First-principles data

## GaInNa₂S₄ (I4̄2m)
PBEsol results
static permittivity: 7.6